Computed values

1. Mg3Au4Ga [P4/mmm]: MACE-MPA-0 (machine-learned potential) c44 14.22 GPa, Poisson's ratio (Voigt–Reuss–Hill average) 0.414, polycrystalline longitudinal sound velocity 2.956 km/s, shear sound speed (polycrystalline) 1.135 km/s, θD from elastic constants 146.5 K
2. WCo2Ni [P4/mmm]: SevenNet-0 (machine-learned potential) c44 114.2 GPa, Poisson's ratio (Voigt–Reuss–Hill average) 0.349, polycrystalline longitudinal sound velocity 5.472 km/s, shear sound speed (polycrystalline) 2.634 km/s, θD from elastic constants 387.4 K
3. Zn2AlPN4 [I-4]: MACE-MPA-0 (machine-learned potential) c44 134.9 GPa, Poisson's ratio (Voigt–Reuss–Hill average) 0.273, polycrystalline longitudinal sound velocity 7.541 km/s, shear sound speed (polycrystalline) 4.212 km/s, θD from elastic constants 634.0 K
4. SrIr3Al2 [P6/mmm]: SevenNet-0 (machine-learned potential) c44 35.78 GPa, Poisson's ratio (Voigt–Reuss–Hill average) 0.357, polycrystalline longitudinal sound velocity 3.872 km/s, shear sound speed (polycrystalline) 1.827 km/s, θD from elastic constants 232.6 K
5. ZnHg2STe2 [P3m1]: PET-MAD-S 1.6 (machine-learned potential) c44 14.79 GPa, Poisson's ratio (Voigt–Reuss–Hill average) 0.363, polycrystalline longitudinal sound velocity 3.010 km/s, shear sound speed (polycrystalline) 1.395 km/s, θD from elastic constants 150.6 K
6. ZrPdNiAl [P-6m2]: PET-OMat-S (machine-learned potential) c44 48.91 GPa, Poisson's ratio (Voigt–Reuss–Hill average) 0.334, polycrystalline longitudinal sound velocity 5.467 km/s, shear sound speed (polycrystalline) 2.728 km/s, θD from elastic constants 361.2 K
7. Co5Cu3 [R-3m]: SevenNet-0 (machine-learned potential) c44 40.80 GPa, Poisson's ratio (Voigt–Reuss–Hill average) 0.354, polycrystalline longitudinal sound velocity 5.044 km/s, shear sound speed (polycrystalline) 2.396 km/s, θD from elastic constants 356.7 K
8. Cs2KCrBrCl5 [I4mm]: SevenNet-l3i5 (machine-learned potential) c44 4.33 GPa, Poisson's ratio (Voigt–Reuss–Hill average) 0.300, polycrystalline longitudinal sound velocity 2.881 km/s, shear sound speed (polycrystalline) 1.540 km/s, θD from elastic constants 160.2 K
9. ScInSe2 [P-3m1]: PET-MAD-S 1.6 (machine-learned potential) c44 14.13 GPa, Poisson's ratio (Voigt–Reuss–Hill average) 0.269, polycrystalline longitudinal sound velocity 3.580 km/s, shear sound speed (polycrystalline) 2.013 km/s, θD from elastic constants 224.9 K
10. CoGeO3 [R32]: SevenNet-l3i5 (machine-learned potential) c44 57.21 GPa, Poisson's ratio (Voigt–Reuss–Hill average) 0.355, polycrystalline longitudinal sound velocity 6.713 km/s, shear sound speed (polycrystalline) 3.179 km/s, θD from elastic constants 492.5 K
11. MgIn2SiN4 [I-42m]: SevenNet-0 (machine-learned potential) c44 95.19 GPa, Poisson's ratio (Voigt–Reuss–Hill average) 0.294, polycrystalline longitudinal sound velocity 6.555 km/s, shear sound speed (polycrystalline) 3.540 km/s, θD from elastic constants 494.7 K
12. Zr12Al5TlN6 [P-62m]: PET-OMat-S (machine-learned potential) c44 85.77 GPa, Poisson's ratio (Voigt–Reuss–Hill average) 0.255, polycrystalline longitudinal sound velocity 6.031 km/s, shear sound speed (polycrystalline) 3.460 km/s, θD from elastic constants 446.7 K